Simulation summary

crystal & space group & system & functional & remark & result & expt. \\
\hline
SrSiO3 & P-1 & N on O's site & the study of a defect (r2SCAN, along one configuration coordinate) & - & FWHM of the defect emission band at 300 K 0.81 eV; Huang-Rhys factor of the defect 16.2 & - \\
rhombohedral Ca$_{2}$IrSi & R3m, rhombohedral & - & r2SCAN+rVV10 & - & formation energy -0.6 eV per atom & - \\
hexagonal Zr$_{5}$SiBi$_{3}$ & P6$_{3}$/mcm, hexagonal & - & r2SCAN meta-GGA & - & cell volume per atom 22 Å³ per atom & - \\
hexagonal Mg$_{16}$TeSe$_{12}$S$_{3}$ & P6$_{3}$/mmc, hexagonal & - & r2SCAN meta-GGA & - & total magnetic moment per atom 0.0 μ_B/atom & - \\
orthorhombic Sb$_{2}$TeSe$_{5}$ & Cmcm, orthorhombic & (010) surface & r2SCAN+rVV10 & - & surface energy σ 0.2 J/m2 & - \\
Er2TeSe2 & Immm & (011) surface & r2SCAN+rVV10 & - & surface energy σ 0.5 J/m2 & - \\
orthorhombic Nd$_{2}$ThPt$_{2}$ & Pnnm, orthorhombic & - & r2SCAN meta-GGA & 4f moments left out & largest local moment 0.09 Bohr magnetons; μ_0M_s 0.04 T; magnitude of the spin polarisation of the Fermi-level density of states 26 %; energy by which FM order is favored over the best competing order 13 meV per magnetic atom & - \\
cubic La$_{3}$BiTe$_{3}$ & P2$_{1}$3, cubic & - & r2SCAN+rVV10 & - & compression modulus 55 GPa & - \\
rhombohedral NaNi$_{2}$O$_{4}$ & R$\bar{3}$m, rhombohedral & - & r2SCAN+U & - & largest local moment 1.65 Bohr magnetons; μ_0M_s 0.00 T; energy by which FM order is favored over the best competing order -4.3 meV per magnetic atom & - \\
orthorhombic LuO(OH) (lutetium oxide hydroxide) & Pnma, orthorhombic & - & r2SCAN meta-GGA & - & calculated E$_{g}$ 4.3 eV & - \\
hexagonal Y$_{2}$Co$_{3}$Ru$_{3}$B$_{4}$ & P6/mmm, hexagonal & - & r2SCAN meta-GGA & - & calculated E$_{g}$ 0.0 eV & - \\
triclinic Mg$_{8}$Zn$_{8}$Sn$_{8}$Ge$_{8}$AsN$_{31}$ & P1, triclinic & - & r2SCAN meta-GGA & - & D$_{calc}$ 5.56 g/cm3; energy relative to competing phases 47 meV atom⁻¹; cohesive energy 4.03 eV per atom & - \\
orthorhombic CaGeOSe$_{2}$ & P2$_{1}$2$_{1}$2$_{1}$, orthorhombic & - & HSE06 hybrid DFT & - & calculated smallest direct band-gap energy E$_{g}$,dir 3.38 eV & - \\
Ca3SiO5 & P4/ncc & - & HSE06 hybrid DFT & - & calculated smallest direct band-gap energy E$_{g}$,dir 5.71 eV & - \\
Ba2Pt2ZnIn & P-4m2 & - & r2SCAN meta-GGA & - & compression modulus 47 GPa & - \\
orthorhombic NiIr$_{2}$ & Immm, orthorhombic & (110) surface & RPBE & - & RPBE adsorption energy of H -0.37 eV; RPBE E$_{ad}$(OOH) 3.83 eV; energy of adsorption of H minus that of OOH using the Hammer–Hansen–Nørskov revised PBE (RPBE) functional -4.20 eV & - \\
trigonal Mn$_{4}$ScN$_{5}$ & P3m1, trigonal & - & r2SCAN meta-GGA & - & total magnetic moment per atom 0.0 μ_B/atom & - \\
cubic Al$_{2}$(SeO$_{4}$)$_{3}$ (aluminium selenate) & P2$_{1}$3, cubic & - & r2SCAN meta-GGA & - & cell volume per atom 14 Å³ per atom & - \\
Li2Ni2Ga3 & C2/m & (010) surface, no spin & r2SCAN meta-GGA & - & surface energy σ 0.8 J/m2 & - \\
triclinic BaNb$_{2}$O$_{6}$ (barium metaniobate) & P$\bar{1}$, triclinic & - & r2SCAN meta-GGA & - & D$_{calc}$ 5.09 g/cm3; energy relative to competing phases 37 meV atom⁻¹; cohesive energy 6.63 eV per atom & BaNb2O6 (orthorhombic): density 5.44 g/cm³ (298 K) \\
trigonal Ti$_{3}$Cd$_{2}$B$_{4}$ & P$\bar{3}$m1, trigonal & - & r2SCAN meta-GGA & - & D$_{calc}$ 6.23 g/cm3; energy relative to competing phases 18 meV atom⁻¹; cohesive energy 5.30 eV per atom; DOS at E$_{F}$ 0.23 per eV per atom & - \\
trigonal PbGe$_{3}$O$_{8}$ & P$\bar{3}$m1, trigonal & - & HSE06 hybrid DFT & - & calculated smallest direct band-gap energy E$_{g}$,dir 2.83 eV; calculated band-gap energy (incl. SOC) 2.68 eV & - \\
orthorhombic HfW$_{2}$N$_{4}$ & Pbcn, orthorhombic & - & r2SCAN meta-GGA & - & D$_{calc}$ 12.73 g/cm3; energy relative to competing phases -163 meV atom⁻¹; cohesive energy 7.07 eV per atom & - \\
Sc33GeN31 & P4mm & - & r2SCAN meta-GGA & - & G 149 GPa; Young's modulus E 358 GPa & - \\